{"compound": "gaseous InMe2(OH2)", "system": "name: aquadimethylindium", "method": "ωB97M-V//ωB97X-D3(BJ)", "excess-electron orbital RMS radius, dissociated anion [Å]": 2.3}